Calculated properties

According to DFT (r2SCAN), a N dopant on an O site (N(O)) in β-gallia [C2/m, No. 12] (+1 charge state, 3-fold coordinated O site, Cs symmetry) has a N–O bond length at the defect of 1.559 angstrom and a net integrated spin magnetization of 0 μ_B.
According to HSE06 at r2SCAN's lattice, N on O's site next to a vacancy of Sc in cubic Sc2O3 [Ia-3] (charge 0, C1 symmetry) has a N–O bond length at the defect of 1.245 angstrom.